DFT results

* silicon (001) (clean, 2x1 reconstruction), band of the antisymmetric deformation of CH3 bonded to Si (2 modes per cell) at the reacting site after the step SiH3CH3(g) → SiH2CH3* + H* (at the two atoms of one dimer (bare Si and bare Ge)), supercell cross-section 2.4 nm²: rev-vdW-DF2 (remark: not checked against measurements; the product may have lower forms) IR intensity per cell with the field normal to the surface 3.9 km/mol
* alpha-cristobalite SiO2 (101) surface carrying 4.9 × 10¹⁴ single silanols/cm², band of the O-H stretch of hydrogen-bonded OH bonded to Si (one mode per cell) at the reacting site after the step Hf-O-H* + HfCl4 → Hf-O-HfCl3* + HCl (earlier: HfCl4 binds at O-H and loses Cl as HCl, then H2O replaces the grafted group's Cl with OH, releasing HCl (three times)), supercell cross-section 1.6 nm²: DFT (PBEsol) (remark: not checked against measurements; the product may have lower forms; rough, from few k-points) IR intensity per cell summed over both in-plane directions 1300 km/mol